compound & system & theory & remark & log10 of the uptake rate on Mo(110) over that on nitrided HfO2 (250 °C) \\
\hline
bare Mo(110) versus aminated monoclinic HfO2(001), with 3.8 bridging NH2 and 3.8 bridging OH per nm² & initial uptake of MoF6 with no inhibitor, precursor partial pressure 10 Pa & transition-state theory on optB88-vdW//r²SCAN+rVV10 (no better than guessing on published processes) & r2SCAN+rVV10 missed its lab check on sticking probabilities; first steps on ideal surfaces, not a film's selectivity; the slab has a lower form; this approach missed its lab check on selectivity; uptake on Mo(110) may be too high & 0.2 \\